Simulation summary

r2SCAN meta-GGA run on Y3Mg in Pm-3m, No. 221 finished: calculated band gap = 0.00 eV
r²SCAN+U run on FeReF7 in Cm finished: calculated band gap = 0.99 eV
HSE06 (with PBE's spin-orbit coupling added) run on PtS2 in P2_1/c, No. 14, gap: HSE06, wavelength: 1550, thickness: 500 finished: calculated difference between the minimum direct and fundamental band gaps including spin–orbit coupling = 0.11 eV
r²SCAN+U+rVV10 run on Ag2FeI4 in I-42m, No. 121 finished: average volume per atom = 35.7 Å^3/atom
HSE06 hybrid DFT run on TiRuOsSi in F-43m, No. 216 finished: calculated band gap = 0.73 eV
DFT (PBE) run on Na3YBr6 in P-31c, No. 163 finished: average volume per atom = 32.8 Å^3/atom
r2SCAN meta-GGA run on Hf2Rh2SiTe in P-4m2, No. 115 finished: E_f = -0.93 eV per atom
HSE06 hybrid DFT run on K2RuTaO6 in P4/mmm finished: density = 6.25 g cm⁻³
r2SCAN meta-GGA run on Sc3Co4Al in P4/mmm, No. 123 finished: magnetic moment per atom = 0.00 Bohr magnetons per atom
r2SCAN meta-GGA run on K2Cu3CoS4 in C222, No. 21 finished: maximum local magnetic moment = 2.31 μB, saturation magnetisation μ_0M_s = 0.00 T, absolute spin polarisation at the Fermi level = 0.0 %, E(lowest non-FM order) − E(FM) = -41 meV per magnetic atom
HSE06 hybrid DFT run on RbScW2O8 in P-3m1, No. 164 finished: calculated lowest direct bandgap = 5.82 eV
DFT (PBE) run on NaBH4 in P-43m, No. 215 finished: average volume per atom = 10.4 Å^3/atom